Simulation summary

PBEsol on rescaled r²SCAN geometries predicts that (001) cleavage through a layer of substitutional N on Si sites in molybdenum disilicide [I4/mmm] (C11b, N areal density 2.44 atoms/nm², i.e. 1 per 4 primitive cells of the cleavage plane, no net charge, cleavage between layers separated by 1.33 Å, symmetric Si termination) (remark: not checked against measurements) has a change in relaxed ideal work of fracture per N atom (energy at the new surface minus that in the bulk, negative if embrittling) of -2.58 eV, a relative change in relaxed work of separation with respect to the pure crystal of -19.2 % and an ideal work of separation to form two relaxed surfaces of 4.26 J/m2.